Formula  Space group  Case  expt.  Theory  Remark  Result
AlRhO₃  R3c, No. 161  temperature: 300  -  r2SCAN meta-GGA  -  lattice thermal conductivity along c at 300 K by the Boltzmann equation in r2SCAN 38.50 W/(m K)
chalcopyrite CuInS2  I-42d  temperature: 300  thermal conductivity 0.037 W/(cm K) (chalcopyrite)  HSE06 hybrid DFT  -  lattice thermal conductivity along c at 300 K by the Boltzmann equation in HSE06 9.53 W/(m K)
Cs₈Pb₇SnO₁₂  R3, No. 146  temperature: 300  -  Boltzmann equation in PET-MAD, on a structure that the potential relaxed and DFT didn't  -  share of the lattice thermal conductivity that is tunnelling between modes at 300 K by the Boltzmann equation in a learned potential 25.79 %; share of the heat-carrying phonons' scattering that is by four-phonon collisions at 300 K by the Boltzmann equation in a learned potential 9.4 %; free path beyond which half of the heat is carried at 300 K by the Boltzmann equation in a learned potential 22.4 nm; lattice thermal conductivity along a at 300 K by the Boltzmann equation in a learned potential 0.81 W/(m K); lattice thermal conductivity along b at 300 K by the Boltzmann equation in a learned potential 0.81 W/(m K); lattice thermal conductivity along c at 300 K by the Boltzmann equation in a learned potential 0.82 W/(m K)
Zn₂SiS₂  Pmn2₁, No. 31  (120) surface  -  r2SCAN meta-GGA  perhaps lowered by a distortion  surface energy 0.94 J/m²